{"compound": "HfZrSn2S8", "space_group": "I-4m2", "system": "(100) surface, 12.5 Å film", "method": "r²SCAN", "E_vac − E_CBM [eV]": 5.4}
{"compound": "Hg₅SeTe₄(100)", "space_group": "No. 82", "system": "slab thickness = 10.2 Å", "method": "LDA", "E_vac − E_CBM [eV]": 4.2}